DFT results

formula  symmetry  system  theory  result
Y5GaS4  I4/m  (0 0 1) surface plane  r2SCAN  workfunction 2.79 eV
Ru15Zn2Al  C2/m  -  r2SCAN  heat of formation -0.02 eV atom⁻¹
germanium arsenide (GeAs)  C2/m  -  r2SCAN  heat of formation -0.06 eV atom⁻¹
Zr2Ru9AlC3  Pmmm  -  r2SCAN  net magnetization 0.00 Bohr magnetons per atom
MgCdZn2S4  P-4m2  -  r2SCAN  elastic shear modulus 25 GPa; Young's modulus 68 GPa
Ti2Bi2N  R-3m  -  vdW-DF-cx  net magnetization 0.00 Bohr magnetons per atom
Pd2CuAg  P4/mmm  (1 0 3) surface plane  r2SCAN+rVV10  workfunction 4.92 eV
BaCuSi  Immm  -  r2SCAN  heat of formation -0.31 eV atom⁻¹